Computed values

hafnium disilicide (space group C2/c, No. 15), Zn<sub>Hf</sub> defect, 1 of 10 replaced by r2SCAN → substitution energy E<sub>sub</sub> 3.96 eV
cesium arsenide (space group P6<sub>3</sub>cm, No. 185), neutral V<sub>Cs</sub> defect (next to 3 As and 9 Cs), supercell of 24 atoms by PBEsol → density of states N(E) averaged over approximately E<sub>F</sub> ± 0.4 eV 0.972 states/eV per atom
Sc2Te3 (space group R-3c), (0001) surface, 9.9 Å film by r2SCAN → ionization energy 5.77 eV
Sr2MgPt2Sn3 (space group Cm) by HSE06 → density of states N(E) averaged over approximately E<sub>F</sub> ± 0.4 eV 0.322 states/eV per atom
Ca3CrN3 (space group Cmcm), (001) surface, 10.0 Å film by HSE06 → largest single-site spin moment (m<sub>max</sub>) 0.880 Bohr magnetons
In<sub>2</sub>AlP<sub>3</sub> (space group C222, No. 21), neutral P<sub>i</sub> defect, 24-atom supercell, referenced to the pure elements by rev-vdW-DF2 (remark: doubtful: it includes the strain energy of another functional's geometry) → E<sub>f</sub> 3.16 eV
LaCoAl (space group Pbcm, No. 57) by PBEsol → E<sub>form</sub> -0.35 eV/atom
Zr<sub>4</sub>ZnGa (space group I422, No. 97), neutral Zr<sub>i</sub> defect, supercell of 24 atoms by r2SCAN → largest atomic shift in the host crystal 0.686 Å